Simulation summary

A thin (110)-oriented layer of MnBiO4 (about 8 Å thick (on the ordered crystal's own axes), with Se for the outermost O) was studied in PBEsol, where its net magnetization equals 0.56 μ_B/atom. Within rMS-RPBEl, the (101) surface of tetragonal Fe5Al4Si [P4/mmm, #123] (11.0 Å film) is found to have a net magnetization of 0.43 μ_B/atom. tetragonal Ti4IrCo [P4/mmm, #123] was studied in HISS, where its net magnetization equals 0.09 μ_B/atom. orthorhombic YMoO3 [Pnma, #62] was studied in r²SCAN (remark: not the ground state), where its net magnetization equals 0.60 μ_B/atom. Within WC, the (110) surface of L21 TiCo2Al (4.1 Å film) is found to have a net magnetization of 0.00 μ_B/atom. IrCo2Ni2Al5 [P4mm] was studied in r2SCAN+rVV10, where its net magnetization equals 0.15 μ_B/atom. Within LDA, the (110) surface of tetragonal PdCrO4 [I4_1md, #109] (6.7 Å film) is found to have a net magnetization of 0.10 μ_B/atom. Within HISS, tetragonal Fe5Co3Pt2 [P4/mmm, #123] is found to have a net magnetization of 2.24 μ_B/atom. The (100) surface of tetragonal SmRu2Si2 [I4/mmm, #139] (4.2 Å film) was studied in r²SCAN, where its net magnetization equals 1.14 μ_B/atom. tetragonal FePt4Pd4 [I4/mmm, #139] was studied in PBEsol, where its net magnetization equals 0.59 μ_B/atom. The (100) surface of tetragonal Ti6IrCo [I4/mmm, #139] (8.5 Å film) was studied in PBEsol, where its net magnetization equals 0.00 μ_B/atom. The (11-20) surface of trigonal UV2O6 [P-31m, #162] (9.9 Å film) was studied in PBEsol, where its net magnetization equals 0.44 μ_B/atom. The (010) surface of monoclinic LiMnF4 [P2_1/c, #14] (7.0 Å film) was studied in LDA+U, where its net magnetization equals 0.67 μ_B/atom. hexagonal Mg4ZnNi3O8 [P-6m2, #187] was studied in PBEsol, where its net magnetization equals 0.14 μ_B/atom. Within PBEsol, the (001) surface of triclinic Mg2CuAs2O8 [P-1, #2] (12.4 Å film) is found to have a net magnetization of 0.08 μ_B/atom. An atomically thin sheet of rhombohedral CrI3 (2 layers) was studied in vdW-DF2, where its net magnetization equals 0.75 μ_B/atom. trigonal DyAl2Si2 [P-3m1, #164] was studied in HSE06 (remark: not the ground state), where its net magnetization equals 1.02 μ_B/atom. Within PBEsol, the (11-20) surface of PbRuTeO6 [P312] (7.9 Å film) is found to have a net magnetization of 0.07 μ_B/atom. The (100) surface of tetragonal VCr8 [I4/mmm, #139] (4.2 Å film) was studied in PBEsol (remark: doubtful), where its net magnetization equals 1.10 μ_B/atom. Within r2SCAN+rVV10, the (001) surface of tetragonal Ta2TiO6 [P4_2/mnm, #136] (17.8 Å film) is found to have a net magnetization of 0.11 μ_B/atom. triclinic MoW2FeS4 [P-1, #2] was studied in HSE06, where its net magnetization equals 0.50 μ_B/atom. A (010) film of MnB4 (about 11 Å thick, with Ga for the outermost B) was studied in r²SCAN (remark: doubtful), where its net magnetization equals 0.02 μ_B/atom. A thin (11-20)-oriented layer of YCuP (about 8 Å thick (on the ordered crystal's own axes), with Co for the outermost Cu) was studied in HISS, where its net magnetization equals 0.11 μ_B/atom. tetragonal CaCoNiGe2 [I-4m2, #119] was studied in r2SCAN+rVV10, where its net magnetization equals 0.22 μ_B/atom.